DFT results

Task: estimate the PBEsol result for the step along [1-11] on the (110) surface of Mo (Im-3m) (unreconstructed, one layer high, from the vicinal (5 4 -1) surface with terraces 11.5 Å wide, for the Mo atom with 12 neighbours within 3.25 Å).
Answer: outward displacement from the bulk site (normal to the vicinal surface) 0.05 Å, mean change in its bond lengths from the bulk -0.4 % and centre of its occupied d states (relative to the Fermi level) -2.51 eV

Q: What does r2SCAN give for N at the O position (NO) in InGaZnO4 (P2/m) (ordered Ga/Zn rows, defect charge -1, site: O, nearest neighbors: 2 × Ga at 1.90 Å, 2 × Zn at 1.99–2.34 Å) (remark: such values missed their lab check)?
A: The initial-state O 1s binding-energy shift from the perfect crystal (one atom 3.4 Å from the defect's centre) is -0.34 eV.

Q: What does r2SCAN with a full core hole give for an O atom (neighbours Zn at 1.93 Å (which has 2 O), Zn at 2.05 Å (4 O), In at 2.14 Å (5 O), In at 2.15 Å (5 O); 3.14 Å from the defect) at an O vacancy (charge 0; the missing O was bonded to 1 In and 3 Zn; nearest metals Zn at 1.5 Å, Zn at 1.7 Å, Zn at 1.8 Å, In at 2.3 Å and Zn at 3.3 Å) in amorphous oxide with a metal composition of In:Ga:Zn = 1:1:4 (smeared by 1 eV, energy axis anchored to the peak position measured for ZnO) (remark: such values missed their lab check; a learned potential made the glass)?
A: The onset of the O K-edge absorption (where the cross-section reaches 0.25 Mb) is 531.57 eV, the centroid of the O K-edge absorption (over 528 to 548 eV) is 538.73 eV, the peak energy of the O K-edge absorption (1st of 3 peaks) is 533.6 eV, the peak energy of the O K-edge absorption (2nd of 3 peaks) is 538.5 eV and the peak energy of the O K-edge absorption (3rd of 3 peaks) is 545.6 eV.

Q: What does DD-RSH-CAM give for Cl at the N position (ClN) in Si2CN4 (Aea2) (Wyckoff 8b site, 1-fold coordinated by C, mean neighbour distance 1.21 Å)?
A: The distance from the Cl atom to its nearest neighbour, C (charge +2) is 1.56 Å, the displacement of the Cl atom from the lattice site (charge +2) is 1.59 Å, the distance from the Cl atom to its nearest neighbour, Si (charge 0) is 2.02 Å and the displacement of the Cl atom from the lattice site (charge 0) is 0.62 Å.

Task: estimate the rev-vdW-DF2 result for AlFI3 adsorbate on Al-terminated γ-TiAl (110).
Answer: net Bader charge on the adsorbate -0.88 e, work function change on adsorption (one adsorbate per 1.37 nm²) 0.48 eV and highest harmonic wavenumber of the adsorbate 574 cm-1

Task: estimate the rev-vdW-DF2 result for AlH2Cl adsorbed on the Al/Sc-terminated Al3Sc(111) surface (remark: this method missed its lab check on binding energies; some starts fell apart, so it may be short-lived).
Answer: harmonic free energy of adsorption at 10 Pa (200 °C) -0.46 eV, harmonic free energy of adsorption at 10 Pa (300 °C) -0.20 eV and harmonic free energy of adsorption at 10 Pa (400 °C) 0.05 eV

Q: What does r2SCAN+rVV10 give for polar orthorhombic (Pca21) ZrO2 with uncompensated vacancies on 1.56% of the O sites (stress-free, Zr32O63 cell) (remark: not checked against measurements)?
A: The lattice constant a is 5.270 Å, the lattice constant b is 5.061 Å and the lattice constant c is 5.074 Å.

Q: What does PBE0-D3(BJ)//ωB97X-D3(BJ) give for the gas-phase dissociation Se(vinyl)2 → Se(vinyl) + C2H3 (remark: not checked against measurements)?
A: The bond dissociation energy at 0 K is 2.99 eV.

Task: estimate the r2SCAN result for a defect pair of Sn at the Si position and Mg at the Si position (SnSi–MgSi) in alpha-quartz SiO2 (charge state -2).
Answer: Bader charge of O (one atom 3.3 Å from the defect's centre) -1.48 e, Bader charge of Si (one atom 3.4 Å from the defect's centre) 3.21 e, Bader charge of Si (one atom 3.6 Å from the defect's centre) 3.22 e, Bader charge of Si (one atom 3.7 Å from the defect's centre) 3.20 e, Bader charge of Si (one atom 3.9 Å from the defect's centre) 3.20 e and Bader charge of Si (one atom 4.1 Å from the defect's centre) 3.22 e

Task: estimate the r2SCAN result for a native Pt interstitial (Pt_{i}) in PtAl (P2_13) (remark: this method missed its lab check on diffusion in compounds).
Answer: migration barrier 0.94 eV and activation energy of diffusion, formation plus migration (stoichiometric crystal at 300 °C) 5.08 eV

Task: estimate the r2SCAN-D4//ωB97X-D3(BJ) result for O⁺ fragment ion production via e⁻ + CH2FO → CH2F + O⁺ + 2e⁻ in the gas phase (parent molecule: fluoromethoxy radical) (remark: not checked against measurements).
Answer: thermochemical threshold energy at 0 K 18.16 eV

Q: What does r2SCAN+SOC + Boltzmann transport with a constant mean free path give for half-Heusler MgNiSb (DFT-r2SCAN optimised crystal structure) (remark: the same calculation in r2SCAN missed its lab check)?
A: The ordinary weak-field Hall coefficient at 295 K (negative if electron-like) is 2.29 ×10⁻¹⁰ m³/C.

Task: estimate the CCSD(T)//ωB97X-D3(BJ) result for gaseous MoCl3Br2 (name: dibromotrichloromolybdenum) (remark: not checked against measurements; a ground state's spin is unsure).
Answer: adiabatic ionization energy 8.97 eV

Q: What does r2SCAN give for a free-standing 1.14 nm thick (100) film of Rh (Fm-3m) (6 layers of atoms, upper face decorated with ordered oxygen adatoms (6.9 nm⁻²), J ∥ [011], T = 300 K, decomposed by projected weight in spheres around the atoms)?
A: The share of the ballistic conductance (layer 6 from the top) is 17.5 %.

Task: estimate the RPBE result for an adatom of aluminum on the C15 Al2La(111) surface that ends in a plane of lanthanum (bulk-terminated surface) (remark: the same calculation in r2SCAN missed its lab check on pure metals' adatoms; another, rearranged cut of this plane is lower; this ideal face wouldn't be stable in equilibrium).
Answer: migration barrier 0.40 eV and activation energy of diffusion, formation plus migration (stoichiometric crystal at 300 °C) 1.33 eV

Q: What does HSE06 give for wurtzite Al0.75Sc0.25N alloyed with Ga at 33.3% of the cation sites (fully relaxed, single Al20Ga16Sc12N48 SQS, single domain) (remark: not checked against measurements)?
A: The elastic constant C11 is 321 GPa, the elastic constant C12 is 143 GPa, the elastic constant C13 is 124 GPa, the elastic constant C33 is 266 GPa and the elastic constant C44 is 96 GPa.

Task: estimate the r2SCAN result for a free-standing 0.82 nm thick (110) film of RuSi (Pm-3m) (conduction along [1-10] at 300 K, 4 atomic planes thick) (remark: not checked against measurements).
Answer: ballistic conductance per width 6.65 G₀/nm, ballistic conductance per cross-sectional area 0.625 ×10¹⁵ S/m², ratio to the bulk's ballistic conductance per area 1.45 and ratio to the bulk's conductivity (at the same constant relaxation time) 0.862

Task: estimate the DD-PBE0 result for N on O's site in amorphous In-Ga-Zn oxide (In:Ga:Zn = 1:2:1) (at an O site originally bonded to Ga at 1.82 Å, Ga at 1.85 Å, Ga at 2.09 Å) (remark: a learned potential made the glass; not checked against measurements, and a related check on crystals missed; a single hole may be bound too weakly; one site in one model; includes a lasting rearrangement of the glass).
Answer: transition level below conduction band (+1/0) 0.66 eV, transition level below conduction band (0/-1) 1.34 eV, transition level above valence band (+1/0) 2.97 eV and transition level above valence band (0/-1) 2.29 eV

Task: estimate the ωB97M-V//ωB97X-D3(BJ) result for the gas-phase dissociation dmap⁺ (rearranged) → (CH3)2NCH2CHO⁺ + CH3 (parent molecule: 1-dimethylamino-2-propoxyl radical) (remark: not checked against measurements).
Answer: dissociation energy at 0 K 3.53 eV

Q: What does r2SCAN on r2SCAN+rVV10 geometries give for a surface Al atom (bonded to 5 O, and to Cl of the adsorbate; 2.0 Å below the adsorbate-free surface's top heavy atom) beside intact adsorbed ZrCl4 on a-Al2O3 functionalized with OH at 7.2 groups/nm² (θ = 0.90 nm⁻²) (remark: one small patch, and a learned potential made the glass; the surface is metastable, as it has a lower form; a bond of the surface opens)?
A: The Bader charge of Al (ground state) is 2.50 e and the Bader charge of Al (with the core hole, counting its charge) is 2.90 e.

Task: estimate the RPBE result for Ta (Im-3m) (in shear on (110) along [001], other stresses relaxed) (remark: the same calculation in r2SCAN missed its lab check; in r2SCAN an instability sets in before the peak).
Answer: ideal shear strength (first peak of the true stress) 14.8 GPa

Task: estimate the r2SCAN+SOC + Boltzmann transport with a constant relaxation time result for Rh5Ga2As (Pbam) (r2SCAN cell and atomic positions, with b > a > c) (remark: the same calculation in r2SCAN missed its lab check on Hall coefficients for a constant mean free path).
Answer: ordinary weak-field Hall coefficient at 295 K (negative if electron-like) (field along a) 0.910 ×10⁻¹⁰ m³/C, ordinary weak-field Hall coefficient at 295 K (negative if electron-like) (field along b) 2.11 ×10⁻¹⁰ m³/C, ordinary weak-field Hall coefficient at 295 K (negative if electron-like) (field along c) 1.51 ×10⁻¹⁰ m³/C and ordinary weak-field Hall coefficient at 295 K (negative if electron-like) (averaged over directions) 1.51 ×10⁻¹⁰ m³/C

Task: estimate the ωB97M-V//ωB97X-D3(BJ) result for the gas-phase dissociation Rh(EtCp)(CO)2⁺ → Rh(CO)2 + EtCp⁺ (remark: not checked against measurements; a ground state's spin is unsure).
Answer: dissociation energy at 0 K 4.58 eV

Q: What does ωB97X-D3(BJ) give for gaseous ZrCl3(NHMe)⁺ (doublet, cation of: trichloro(methylamido)zirconium)?
A: The Hirshfeld charge on the Zr atom is 0.78 e, the Hirshfeld charge on each Cl atom is -0.08 e, the Hirshfeld charge on the methylamido ligand is 0.46 e, the Hirshfeld spin population on the Zr atom is 0.03, the Hirshfeld spin population on each Cl atom is 0.00 and the Hirshfeld spin population on the methylamido ligand is 0.94.